Calculated properties

Compound & System & Functional & Remark & Core-level Hf 4f7/2 binding-energy shift (relative to the substrate's own line) [eV] & Initial-state part of the Hf 4f7/2 shift (relative to the substrate's own line) [eV] & Final-state (screening) part of the Hf 4f7/2 shift (relative to the substrate's own line) [eV] \\
\hline
hydroxylated (-111) face of monoclinic-phase HfO2 bearing 2.3 terminal and 2.3 bridging OH groups per square nanometer & Hf atom (bonded to 4 O, and to 2 O of the surface) of intact adsorbed Hf(OiPr)4, adsorbate coverage of 0.57 per nm² & r2SCAN ΔSCF on r2SCAN+rVV10 geometries & its lab check passed, but had no case like this; less sure for a transition metal in a compound & -0.23 & -0.52 & 0.29 \\